## MoNbN2 (No. 156)
MACE-MPA-0 (machine-learned potential) results
elastic modulus C44: 9.71 GPa
Poisson's ratio (Voigt–Reuss–Hill average): 0.445
longitudinal wave velocity of the polycrystalline aggregate: 5.480 km/s
v_t (polycrystal): 1.728 km/s
elastic-constant Debye temperature T_D: 252.2 K

## BaCO3 (R3m)
GGA-PBEsol results
D_calc: 4.386 g/cc
mean nearest-neighbour distance: 1.583 Å
cell length a: 5.335 Å
c: 9.093 Å
shortest Ba–X distance (X any atom): 2.725 Å
lab value: BaCO3 (witherite, Pnma): density 4.314 g/cm³ (X-ray cell)

## ordered WS1.5Se0.5, sheet
GGA-PBE results
harmonic mean of the directional hole effective masses: 0.429 m_e

## HfZrGe2O8 (Cm)
GGA-PBEsol results
static dielectric constant: 12.7

## GeSi2O6 (No. 21)
HSE06@PBE results
calculated direct band gap: 6.652 eV

## MnFeRh2 (P4/mmm)
GGA-PBEsol results
D_calc: 10.09 g/cc
mean nearest-neighbour distance: 2.564 Å
cell length a: 3.005 Å
c: 5.773 Å
⟨d⟩ from the Rh site to its 12 NNs: 2.694 Å

## CdCl2-type CdBr2 (R-3m)
PBE+D3(BJ) results
calculated direct band gap: 2.911 eV
lab value: band gap 4.47 eV

## Ga3NPAs (No. 156), same cell size and shape as Al3NPAs
GGA-PBEsol results
elastic modulus C33: 208.1 GPa
elastic modulus C44: 44.00 GPa
Poisson's ratio (Voigt–Reuss–Hill average): 0.300
longitudinal wave velocity of the polycrystalline aggregate: 5.539 km/s
v_t (polycrystal): 2.961 km/s
elastic-constant Debye temperature T_D: 379.0 K

## HfMoSe4 (No. 164)
vdW-DF-C09 results
remark: doubtful: it includes the strain energy of another functional's geometry
formation enthalpy: -0.87 eV per atom

## Zr3MoSi4 (No. 6)
PET-OMat-S (machine-learned potential) results
remark: without LO-TO splitting
maximum zone-center phonon frequency (no LO-TO splitting): 397 cm^-1

## ordered Sc0.6In0.4N (No. 139), biaxial ε_∥ = +1.5%, (110) plane
GGA-PBE results
remark: doubtful
harmonic mean of the directional hole effective masses: 0.480 m_e

## Er (Fm-3m)
PET-OMat-S (machine-learned potential) results
bulk elastic modulus: 38 GPa
lab value: Er (hcp, P63/mmc): bulk modulus 44.913 GPa (adiabatic)